First-principles data

Q: What does DFT (r2SCAN) give for a (110) slab of monoclinic C5 Hf6 [#12] (film thickness 9.4 Å)?
A: The density of states within about 0.2 eV of the Fermi level is 0.426 states/eV per atom.